compound & symmetry & theory & density of states at the Fermi energy [per eV per atom] \\
\hline
Sr$_{3}$Au$_{9}$In$_{2}$ & Immm & DFT-r2SCAN & 0.34 \\
Ce$_{3}$AmV$_{4}$O$_{16}$ & P$\bar{4}$m2 & r²SCAN+U & 0.47 \\
Ni$_{2}$RhSb & C2/m & DFT-r2SCAN & 0.77 \\
BaIrZn$_{3}$ & P4/nmm & DFT-r2SCAN & 0.49 \\
RhAl$_{2}$ & I4/mmm & DFT-r2SCAN & 0.26 \\
Zr3NbN & Pm-3m & DFT-r2SCAN & 0.57 \\
Y$_{2}$VPt$_{3}$Si$_{4}$ & P$\bar{4}$m2 & DFT-r2SCAN & 0.22 \\
Ti$_{5}$VIr$_{6}$ & Immm & DFT-r2SCAN & 0.42 \\
Ag$_{2}$In$_{2}$Ga & C2/m & DFT-r2SCAN & 0.33 \\
Hf5MoRu4 & P4/mmm & DFT-r2SCAN & 0.42 \\
Ta$_{4}$NbRu & Cmmm & DFT-r2SCAN & 0.66 \\
CaAu$_{4}$Zn & Cmcm & DFT-r2SCAN & 0.35 \\
YScRh$_{4}$Ga$_{2}$ & P4/mmm & DFT-r2SCAN & 0.15 \\
CsTl$_{2}$HgBr$_{6}$ & Cm & r²SCAN+rVV10 & 0.17 \\
NbVMo & I4mm & DFT-r2SCAN & 1.00 \\
Ni$_{5}$Pt$_{4}$Cu & C2/m & DFT-r2SCAN & 0.89 \\